Simulation summary

## sodium calcium iridium hydride (NaCaIrH$_6$) in P4/nmm, no. 129
MS-B86bl results
electron band mass: 0.57 mₑ

## B$_4$P$_5$Sb in R3m, no. 160
MS-B86bl results
electronic density of states near the Fermi level (within about 0.2 eV): 0.094 states/eV per atom

## Al$_2$AsIn$_4$P$_5$ in P3m1, no. 156
GFN1-xTB (tight binding) results
remark: without LO-TO splitting
highest-frequency Γ mode without LO–TO splitting: 387 cm^-1

## chromium aluminum fluoride (CrAlF$_6$) in P4/mmm, no. 123, P4/mmm order with 67% unlike pairs
DFT-HSE06 results
highest spin moment of any atom: 2.538 Bohr magnetons
energy relative to the Fm$\bar{3}$m ordering: 9.651 meV/atom

## F$_{30}$O$_6$S$_7$ in R$\bar{3}$, no. 148
rVV10 results
lowest zone-centre optic mode frequency (negative when imaginary): 33.47 cm^-1

## intermetallic La$_2$Pt$_4$InPb$_3$ in P$\bar{4}$m2, no. 115
AM05 results
electronic density of states near the Fermi level (within about 0.2 eV): 0.591 states/eV per atom

## HfPtS$_3$Te in P3m1, no. 156, +4.5% uniaxial strain along [0001], other dimensions held
r2SCAN+rVV10 results
electron band mass: 0.67 mₑ

## ZrAg3S4 in P-43m
WC results
electronic density of states near the Fermi level (within about 0.2 eV): 0.845 states/eV per atom